Calculated properties

C + I system (two neutral atoms in free space), lowest state found, referenced to the free atoms by scalar-relativistic ωB97M-V (remark: not checked against measurements) → energy relative to the separated atoms at R = 0.2 Å 6049.8 eV, energy relative to the separated atoms at R = 0.25 Å 3758.7 eV, energy relative to the separated atoms at R = 0.3 Å 2475.4 eV, energy relative to the separated atoms at R = 0.35 Å 1723.1 eV, energy relative to the separated atoms at R = 0.4 Å 1250.3 eV, energy relative to the separated atoms at R = 0.45 Å 927.6 eV
isolated neutral Cl–Cl atom pair, lowest state found, referenced to the free atoms by scalar-relativistic Hartree-Fock (remark: not checked against measurements) → energy relative to the separated atoms at R = 1.6 Å 2.343 eV, energy relative to the separated atoms at R = 1.8 Å -0.328 eV, energy relative to the separated atoms at R = 2 Å -0.808 eV
Rb + Pb system (two neutral atoms in free space), lowest state found, referenced to the free atoms by scalar-relativistic ωB97M-V (remark: not checked against measurements) → energy relative to the separated atoms at R = 0.35 Å 10322.3 eV, energy relative to the separated atoms at R = 0.4 Å 7130.1 eV, energy relative to the separated atoms at R = 0.45 Å 5016.6 eV, energy relative to the separated atoms at R = 0.5 Å 3580.7 eV, energy relative to the separated atoms at R = 0.6 Å 1959.6 eV, energy relative to the separated atoms at R = 0.7 Å 1156.3 eV
Si + Tl system (two neutral atoms in free space), lowest state found, referenced to the free atoms by scalar-relativistic CCSD(T) (remark: not checked against measurements; lacks spin-orbit coupling, which matters here) → energy relative to the separated atoms at R = 1 Å 137.4 eV, energy relative to the separated atoms at R = 1.1 Å 87.71 eV, energy relative to the separated atoms at R = 1.2 Å 56.95 eV, energy relative to the separated atoms at R = 1.3 Å 37.38 eV, energy relative to the separated atoms at R = 1.4 Å 24.58 eV, energy relative to the separated atoms at R = 1.5 Å 16.03 eV